DFT results

Formula & Symmetry & System & Theory & Remark & Result \\
\hline
GeLi2MgTe4 & I-4, tetragonal & - & PBEsol & without LO-TO splitting & highest zone-center phonon 342 cm⁻¹ \\
BrCs2F6Fe & I4/mmm, tetragonal & under uniaxial strain of +1.2% in the [110] direction & rMS-RPBEl & - & largest spin moment on one atom 2.761 μB \\